{"compound": "NiSi2", "space_group": "Fm-3m", "system": "Hf migration by the vacancy mechanism, on Ni's site, paired with a vacancy of Ni", "method": "RPBE on r2SCAN geometries", "remark": "the same calculation in r2SCAN missed its lab check", "activation energy of diffusion at a fixed vacancy concentration [eV]": 1.48}
{"compound": "hydroxylated m-HfO₂(1̄11) with 2.3 terminal and 2.3 bridging OH groups per nm²", "system": "band of the bend of OH bonded to Hf (one mode per cell) at the reacting site before the step O-H* + O-MoO2Cl* → (O)2MoO2* + HCl (earlier: MoO2Cl2 binds at O-H and loses Cl as HCl), 1.3 nm² cell", "method": "rev-vdW-DF2", "remark": "not checked against measurements; other bonds also changed, which the equation doesn't show", "infrared intensity (per cell, field normal to the surface) [km/mol]": 16}
{"compound": "180° polarization domain wall on the (010) plane of orthorhombic Hf₀.₅Zr₀.₅O₂ (space group No. 29, Pca2_1)", "system": "with the tetragonal pattern kept and the polar layers shifted by half a cell, cations ordered in planes that alternate along a", "method": "DFT (r2SCAN)", "remark": "not checked against measurements", "wall energy [mJ/m²]": 317.8, "barrier for the whole wall to move one step (with oxygen staying in its cation tetrahedron) [mJ/m²]": 69.7, "change in polarization across the wall (with oxygen staying in its cation tetrahedron) [μC/cm²]": 103.9}
{"compound": "zinc blende GaN co-doped with 12.5% Mg and 4.17% Mo on the cation sites", "system": "stress-free, one quasi-random Ga40Mg6Mo2N48 cell", "method": "DFT (r2SCAN)", "remark": "not checked against measurements", "energy relative to the wurtzite phase [meV per formula unit]": 18.5}
{"compound": "slab model of the tetragonal ZrO₂ (101) surface (P42/nmc, free-standing, 6 cation layers)", "system": "indexed on a 3.6 × 3.6 × 5.2 Å cell, bare, doped with 1 Zn for Zr and 1 O vacancy per 45 Å² cell, dopants in the second cation layer", "method": "r2SCAN+rVV10", "remark": "not checked against measurements", "solution energy (taking up wurtzite ZnO and giving off monoclinic ZrO2) [eV per Zn]": 0.680, "change on doping in the vacuum-level step (face near the dopants minus far face) [eV]": -0.86}
{"compound": "C substituting for Si at the coincidence interface of tetragonal MoSi2(110) with bcc Ta(110)", "system": "one solute atom per 1.06 nm², matched at 3:7 surface cells, rotated by 24.7°, Ta strained by 1.4% and -3.1%", "method": "RPBE", "remark": "the same calculation in r2SCAN missed its lab check; an idealized interface, with no sites tried inside the Ta; the conductor would break within itself first", "Rice-Wang change in the work of separation per solute atom (negative if embrittling) (solute on the MoSi2 fracture surface) [eV]": 0.25}
{"compound": "diamond cubic Si", "space_group": "Fd-3m", "system": "Se on Si's site next to Se on Si's site, in its lowest form at each charge", "method": "DFT (r2SCAN)", "lowest principal value of the elastic dipole (positive if it expands the crystal) (charge 0) [eV]": 4.0, "middle principal value of the elastic dipole (positive if it expands the crystal) (charge 0) [eV]": 4.0, "highest principal value of the elastic dipole (positive if it expands the crystal) (charge 0) [eV]": 8.2}
{"compound": "isolated Nb adatom on single-layer hexagonal BN", "method": "r2SCAN+rVV10", "distance to the nearest N atom (at its lowest site) [Å]": 2.34, "height above the clean surface's outermost atom (at its lowest site) [Å]": 2.43, "Bader charge (at its lowest site) [e]": 0.22, "magnitude of its Hirshfeld spin moment (at its lowest site) [μB]": 4.31}
{"compound": "Si-centred dangling bond with mixed Si₂Ge back-bonding near SiO₂ on Si-strained Si₀.₅Ge₀.₅(001)", "system": "0.8 Å into the Si0.5Ge0.5 from interface 2, total charge 0, reaction: Si• + HCl → Si-Cl + H", "method": "DFT (r2SCAN)", "remark": "one path at one site in one model; a route with other bond changes is lower; the released atom ends up bonded, not free; more than one step, with one saddle converged; not checked against measurements", "forward barrier [eV]": 0.43, "reverse barrier [eV]": 1.42}
{"compound": "silica", "system": "Si primary knock-on atom (PKA), α-quartz structure, bonded to 4 O, 180-atom cell at 0 K, kicked along [-0.06 -0.94 1 0.29], 48° from pointing at a bonded neighbour, on a line that passes 1.2 Å from the O atom 1.1 Å ahead, one trajectory after a recoil of 35.7 eV", "method": "r2SCAN molecular dynamics", "distance of the struck atom from its site (at 412.98 fs) [Å]": 2.88}
{"compound": "W(110) with one threefold-site O atom per two top-layer W atoms (2×1 periodicity)", "system": "C atom (in CO; bonded to O, and to 3 W of the surface) of reacted Mo(CO)6 (split into C5MoO5 (on O) and CO (on W)), coverage 0.88 per nm²", "method": "r2SCAN ΔSCF on r2SCAN+rVV10 geometries", "remark": "its lab check passed, but had no case like this; other products may be lower", "core-level C 1s binding energy (from the Fermi level, calibrated to one measured line) [eV]": 285.14}
{"compound": "SiO₂ (amorphous) between the (111) faces of two platinum electrodes", "system": "mean line of the regular Si atoms 3 to 5.5 Å from the metal in the amorphous SiO2 in a stack", "method": "LAK ΔSCF on r2SCAN geometries", "remark": "one small model of the interface; the stack has a lower, rebuilt form; the oxide's binding energies are probably too high", "core-level Si 2p binding energy (from the Fermi level, calibrated to one measured line) [eV]": 102.91}
{"compound": "reaction Ru(C2H5)Cp(CO)2* → Ru(C2H5)(CO)2* + (Cp)* on Ru(0001) precovered with 5.0 O per nm²", "system": "1.59 nm² cell", "method": "RPBE//rev-vdW-DF2", "remark": "the barrier may be too high, as the path starts above the reactants' lowest state; DFT didn't follow the whole path", "energy of the transition state relative to the gas-phase reactant [eV]": 1.47}
{"compound": "iridium adatom on molybdenum (100)", "method": "RPBE", "remark": "the same calculation in r2SCAN+rVV10 missed its lab check on metal adatoms; a lower site may have been missed; the program warned about an electronic state", "adsorption energy from the free atom (negative if bound) [eV]": -6.956}
{"compound": "molybdenum phosphide", "space_group": "P6̄m2, hexagonal", "system": "Ag incorporated on the P sublattice", "method": "PBEsol on r2SCAN geometries", "remark": "not checked against measurements", "solution energy (against bulk Ag and bulk P) [eV]": 4.03}
{"compound": "Mn on 1L 1T-ZrS₂ (one adsorbed atom)", "method": "HSE06//r2SCAN+rVV10", "remark": "the same calculation in r2SCAN+rVV10 missed its lab check on barriers; the program warned about an electronic state; may depend on the cell and k-mesh", "hopping diffusion barrier in the easiest direction [eV]": 0.595}